{"formula": "AlB3NP3", "sg": "Pm", "xc": "r²SCAN", "calculated density [g cm⁻³]": 2.895, "average nearest-neighbour interatomic distance [Å]": 1.845, "cell length a [Å]": 5.371, "b lattice parameter [Å]": 3.172, "c lattice constant [Å]": 5.599, "lattice angle β of the conventional cell [°]": 90.56}
{"formula": "Cu4PdSr", "sg": "P-6m2", "case": "-0.75% isotropic strain within the (0001) plane", "xc": "N12", "atomic volume [Å³ per atom]": 16.1}
{"formula": "C5H4N2O3Te2", "sg": "P-1", "case": "at 2 gigapascals", "xc": "HSE06+D3", "atomic volume [Å³ per atom]": 12.1}
{"formula": "VHf4C2N3", "sg": "I4mm", "xc": "GGA-PBEsol", "calculated density [g cm⁻³]": 12.36, "average nearest-neighbour interatomic distance [Å]": 2.182, "cell length a [Å]": 3.157, "c lattice constant [Å]": 22.41, "⟨d_NN⟩ (V site, 6-fold coordination) [Å]": 2.215}